Within r2SCAN+U+rVV10, rhombohedral K3Mn2Br8 in R-3m, rhombohedral is found to have a calculated insulating-spin bandgap of 4.63 eV. UAmS3 in Pnma was studied in r2SCAN meta-GGA, where its calculated insulating-spin bandgap equals 2.11 eV. CrV3S6 in P1 was studied in r2SCAN meta-GGA, where its calculated insulating-spin bandgap equals 1.11 eV. Within r2SCAN meta-GGA, monoclinic Cr2V4S9 in C2/c, monoclinic is found to have a calculated insulating-spin bandgap of 1.14 eV.